formula; symmetry; method; remark; formation energy [eV per atom]; measured
In2SSe2; P-6m2; DFT (PBE); -; -0.3; -
WRuO4; P-421m; r2SCAN meta-GGA; -; -1.8; -
HfWCN; P3m1; DFT (PBE); -; -0.6; -
ordered In0.5Sc0.5N; I-42d; DFT (PBE); doubtful: it includes the strain energy of another functional's geometry; -0.7; -
NaCoAsO4; R-3; PBE+U; -; -1.8; -
In3BN4; P3m1; PW91; doubtful: it includes the strain energy of another functional's geometry; 0.2; -
Al3Se2S; Cm; DFT-LDA; -; -0.8; -
CsBr (cesium bromide); F-43m; PBE+D4+SOC; doubtful: it includes the strain energy of another functional's geometry; -1.8; CsBr (CsCl type, Pm-3m): formation enthalpy = -94.3 kcal/mol (298 K)